Computed values

According to GGA-PBEsol, LaNiSb [F-43m] has a B_0 of 89 GPa.